{"compound": "AlH₂(CH₃) on the Al/Cu-terminated η2-CuAl(001) surface, with a the longest and b the shortest cell axis", "method": "detailed balance with unit sticking on rev-vdW-DF2", "remark": "this method missed its lab check on binding energies", "log10 k_des(200 °C) in s⁻¹": -5.3, "log10 k_des(300 °C) in s⁻¹": -1.4, "log10 k_des(400 °C) in s⁻¹": 1.4}
{"compound": "cod adsorbed on Al/Cu-terminated θ-CuAl2(101)", "system": "cod: 1,5-cyclooctadiene", "method": "detailed balance with unit sticking on rev-vdW-DF2", "remark": "this method missed its lab check on binding energies", "log10 k_des(200 °C) in s⁻¹": 9.9, "log10 k_des(300 °C) in s⁻¹": 10.9, "log10 k_des(400 °C) in s⁻¹": 11.7}
{"compound": "Al(EtCp)(CH3)2 adsorbed on Al-terminated Ni2Al3(10-11)", "method": "detailed balance with unit sticking on r²SCAN+rVV10//rev-vdW-DF2", "remark": "the same calculation in rev-vdW-DF2 missed its lab check on binding energies; an adsorbate's ring lies on the surface, and has nearly left its metal", "log10 k_des(200 °C) in s⁻¹": -3.5, "log10 k_des(300 °C) in s⁻¹": 0.4, "log10 k_des(400 °C) in s⁻¹": 3.1}
{"compound": "PH₃* on Al-terminated NiAl(100)", "method": "detailed balance with unit sticking on optB88-vdW//rev-vdW-DF2", "remark": "the same calculation in rev-vdW-DF2 missed its lab check on binding energies", "log10 k_des(200 °C) in s⁻¹": 6.7, "log10 k_des(300 °C) in s⁻¹": 8.1, "log10 k_des(400 °C) in s⁻¹": 9.1}